crystal, symmetry, system, observed, method, result
CoGa4Mg (211), Pmma, spin-unpolarized, -, r2SCAN+rVV10, E_surf 1.20 J/m2
Cl7GdH32N16SeZn3, Pm, -, -, r2SCAN+rVV10, computed bandgap energy 2.98 eV
AlCaCu4, Cmmm, -, -, DFT (r2SCAN), E_form -0.21 eV per atom
Ba3O(CO4), I4/mcm, (100) surface, -, DFT (r2SCAN), E_surf 0.65 J/m2
Nb5WOs2, P-4m2, (110) surface, -, DFT (r2SCAN), E_surf 3.01 J/m2
AsMo13Ta, P4/nmm, -, -, DFT (r2SCAN), atomic volume 15.9 Å3/atom
LaScSe3 (100), Pnma, -, -, r2SCAN+rVV10, E_surf 0.80 J/m2
CoGaGeNiSn, P3m1, -, -, DFT (r2SCAN), bulk modulus 133 GPa
AlIPo, Pmn21, beryllium-for-aluminum substitution, -, "r2SCAN+rVV10, against HSE06's band edges", "min(ET − EV, EC − ET) for the deepest defect level 0.56 eV; EA − EV 0.56 eV; classical capture barrier 1.99 eV"
Ba4P2S, Cc, -, -, r2SCAN+rVV10, magnetic moment 0.00 μ_B/atom
CeCmO4, R-3m, -, -, DFT (r2SCAN), bulk modulus 180 GPa
Ca5Ir2ICl, Aea2, -, -, DFT (r2SCAN), E_form -0.97 eV per atom
Al3MnScZr, P-3m1, -, -, DFT (r2SCAN), density ρ 4.27 g cm⁻³; energy relative to competing phases 1 meV/atom; crystal binding energy relative to isolated atoms 4.48 eV per atom; total density of states (TDOS) at EF 0.39 per eV per atom
Na2BeSiSe4, C2/c, -, -, DFT (r2SCAN), E_form -0.96 eV per atom
AgPd7O12, P2/m, -, -, DFT (r2SCAN), density ρ 7.69 g cm⁻³; energy relative to competing phases -7 meV/atom; crystal binding energy relative to isolated atoms 3.79 eV per atom; total density of states (TDOS) at EF 0.24 per eV per atom
B8Ca23HgO24Sb8, P3m1, -, -, r2SCANh, magnetic moment 0.00 μ_B/atom
NbS26Ti6V7, P-3, -, -, DFT (r2SCAN), E_form -1.28 eV per atom
CuMg8Ni15O24, Cm, -, -, r2SCAN+U, density ρ 5.73 g cm⁻³; energy relative to competing phases 14 meV/atom
O9Ti4Tl2, P-3c1, -, -, r2SCAN+rVV10, density ρ 5.82 g cm⁻³; crystal binding energy relative to isolated atoms 6.17 eV per atom
Hf3Mg2O8, P63mc, -, -, hybrid DFT (HSE06), atomic volume 12.4 Å3/atom
NbO4Si, I41/amd, -, -, DFT (r2SCAN), atomic volume 10.7 Å3/atom
La11Ni8Sb11, C2, -, -, r2SCAN+rVV10, magnetic moment 0.00 μ_B/atom
CrO6Y2, P21/m, -, -, DFT (r2SCAN), G-modulus 34 GPa; Young's modulus 88 GPa
N6Sm5Zr, P63/mmc, -, -, DFT (r2SCAN), bulk modulus 171 GPa
Sc5NSe5, C2/m, (101) surface, -, DFT (r2SCAN), "Ead (intact NH3, r2SCAN) -1.16 eV"
Fe2PtSi, F-43m, -, -, DFT (r2SCAN), atomic volume 12.7 Å3/atom
Y3Ga3Ir2O12, Ia-3d, -, -, DFT (r2SCAN), density ρ 7.33 g cm⁻³; energy relative to competing phases 74 meV/atom; crystal binding energy relative to isolated atoms 5.88 eV per atom
Cu2O6Sr3, I4/mmm, -, -, DFT (r2SCAN), atomic volume 13.3 Å3/atom
cubic BaZrO3, Pm-3m, -, band gap 5.3 eV (cubic perovskite), an optimally tuned hybrid with spin-orbit coupling, computed bandgap energy 5.28 eV
MgCdTe2, P-4m2, -, -, r2SCAN+rVV10, bulk modulus 19 GPa
AlPSi, R3m, magnesium-for-aluminum substitution, -, "the study of a defect (r2SCAN, against HSE06's band edges)", "defect formation energy E_f (EF at midgap, most favorable chemical potentials) 0.46 eV"
Ga2HfS2Se2, P-3m1, -, -, DFT (r2SCAN), magnetic moment 0.00 μ_B/atom